Relaxed structures from a DFT study of the aqueous equilibrium [Ga(H2O)6]³⁺ + C10H8N2 ⇌ [Ga(C10H8N2)(H2O)4]³⁺ + 2 H2O; ligand, in any protonation state: 2,2′-bipyridine

They can include metastable forms and fragments. Learned potentials proposed many of the starting structures.

A dissolved species (10 C, 1 Ga, 16 H, 2 N and 4 O atoms, charge +3, singlet), relaxed in B3LYP-D4 in a continuum of water:
33
pbc="F F F"
Ga 1.208 -0.559 -0.033
N 0.299 1.026 0.845
C 0.878 1.907 1.675
C 0.16 2.962 2.23
C -1.19 3.097 1.905
C -1.783 2.179 1.037
C -1.009 1.143 0.516
C -1.529 0.117 -0.417
C -2.846 0.078 -0.875
C -3.225 -0.934 -1.758
C -2.286 -1.883 -2.164
C -0.989 -1.79 -1.67
N -0.634 -0.813 -0.822
H 1.935 1.761 1.892
H 0.66 3.661 2.902
H -1.783 3.913 2.322
H -2.835 2.273 0.773
H -3.569 0.825 -0.55
H -4.252 -0.977 -2.126
H -2.546 -2.687 -2.853
H -0.211 -2.501 -1.948
O 3.003 -0.157 0.801
O 0.803 -1.78 1.55
O 1.788 0.577 -1.62
O 1.997 -2.154 -0.99
H 2.29 -2.9 -0.437
H 3.108 -0.312 1.757
H 2.668 0.991 -1.583
H 0.15 -2.49 1.414
H 3.764 -0.584 0.368
H 1.564 -2.189 1.998
H 2.706 -1.98 -1.634
H 1.704 0.182 -2.507

A dissolved species (10 C, 1 Ga, 16 H, 2 N and 4 O atoms, charge +3, singlet), relaxed in B3LYP-D4 in a continuum of water:
33
pbc="F F F"
Ga -0.813 0.818 0.667
N 1.171 0.419 0.566
C 2.132 1.021 1.282
C 3.472 0.672 1.137
C 3.808 -0.325 0.221
C 2.802 -0.944 -0.523
C 1.479 -0.549 -0.329
C 0.332 -1.131 -1.063
C 0.452 -2.133 -2.026
C -0.699 -2.604 -2.658
C -1.942 -2.068 -2.318
C -1.995 -1.071 -1.349
N -0.882 -0.624 -0.747
H 1.817 1.795 1.98
H 4.229 1.18 1.735
H 4.849 -0.623 0.082
H 3.049 -1.722 -1.243
H 1.428 -2.541 -2.281
H -0.621 -3.387 -3.415
H -2.862 -2.411 -2.791
H -2.934 -0.614 -1.04
O -0.589 2.257 2.064
O -0.654 2.278 -0.745
O -1.109 -0.527 2.169
O -2.811 1.136 0.64
H -3.115 2.028 0.392
H -1.344 2.867 2.149
H -0.578 3.2 -0.441
H -0.357 1.978 2.968
H -1.507 -0.187 2.99
H -1.587 -1.346 1.947
H -3.305 0.881 1.44
H -1.315 2.275 -1.459

A dissolved species (10 C, 1 Ga, 16 H, 2 N and 4 O atoms, charge +3, singlet), relaxed in B3LYP-D4 in a continuum of water:
33
pbc="F F F"
Ga -1.021 0.82 -0.22
N -0.526 -1.114 -0.533
C -1.301 -2.037 -1.122
C -0.861 -3.345 -1.299
C 0.414 -3.689 -0.847
C 1.212 -2.722 -0.235
C 0.713 -1.428 -0.088
C 1.467 -0.321 0.544
C 2.75 -0.46 1.074
C 3.366 0.651 1.652
C 2.693 1.873 1.687
C 1.416 1.946 1.139
N 0.831 0.873 0.587
H -2.286 -1.712 -1.454
H -1.513 -4.074 -1.783
H 0.79 -4.707 -0.969
H 2.208 -2.976 0.123
H 3.263 -1.419 1.04
H 4.37 0.558 2.073
H 3.142 2.762 2.13
H 0.842 2.872 1.137
O -1.356 2.79 0.088
O -2.887 0.603 -0.965
O -0.32 1.317 -2.068
O -1.812 0.4 1.614
H -1.829 3.029 0.906
H -1.801 3.262 -0.638
H -3.576 1.126 -0.519
H -3 0.753 -1.921
H -0.198 2.26 -2.278
H -0.764 0.917 -2.837
H -2.745 0.127 1.661
H -1.681 1.061 2.318

A dissolved species with 12 outer waters (10 C, 1 Ga, 40 H, 2 N and 16 O atoms, charge +3, singlet), relaxed in B3LYP-D4 in a continuum of water:
69
pbc="F F F"
Ga -0.248 0.595 0.491
N -0.788 2.219 1.646
C 0.062 2.94 2.389
C -0.366 4.044 3.122
C -1.715 4.395 3.072
C -2.594 3.638 2.297
C -2.097 2.544 1.587
C -2.935 1.665 0.738
C -4.314 1.821 0.586
C -5.01 0.923 -0.223
C -4.316 -0.106 -0.861
C -2.94 -0.2 -0.67
N -2.28 0.667 0.109
H 1.102 2.616 2.385
H 0.351 4.61 3.718
H -2.087 5.255 3.634
H -3.65 3.9 2.247
H -4.841 2.627 1.095
H -6.089 1.028 -0.35
H -4.825 -0.829 -1.5
H -2.344 -0.98 -1.142
O 1.659 0.72 0.995
O -0.555 -0.625 2.044
O 0.031 1.883 -1.042
O 0.033 -0.889 -0.792
H 0.086 -1.841 -0.511
H 2.042 0.053 1.645
H 0.8 2.512 -1.03
H -1.505 -0.785 2.303
H 2.332 0.849 0.269
H -0.074 -1.505 2.096
H 0.795 -0.764 -1.436
H -0.001 1.524 -1.97
O -0.198 -4.614 4.091
H -0.996 -5.091 3.815
H 0.424 -5.311 4.353
O 0.527 -3.496 -0.412
H 1.299 -3.542 -1.032
H -0.118 -4.145 -0.729
O 2.686 -1.011 2.685
H 3.574 -1.289 2.415
H 2.108 -1.804 2.559
O 2.145 3.481 -1.458
H 1.984 3.614 -2.43
H 2.313 4.354 -1.073
O 0.253 1.044 -3.584
H -0.481 0.67 -4.093
H 0.88 0.304 -3.411
O -3.097 -0.976 2.764
H -3.214 -1.655 3.447
H -3.659 -1.267 2.028
O 2.647 -3.345 -2.127
H 2.577 -3.906 -2.942
H 3.505 -3.564 -1.732
O 2.43 -4.881 -4.369
H 1.693 -5.511 -4.329
H 2.261 -4.36 -5.171
O 2.047 -0.684 -2.475
H 2.383 -1.611 -2.418
H 2.686 -0.103 -2.002
O 1.49 3.476 -4.072
H 1.062 2.589 -4.038
H 2.221 3.385 -4.702
O 3.411 1.158 -0.965
H 4.351 1.2 -0.734
H 3.126 2.081 -1.181
O 0.787 -2.878 2.216
H 0.735 -3.266 1.311
H 0.436 -3.547 2.853
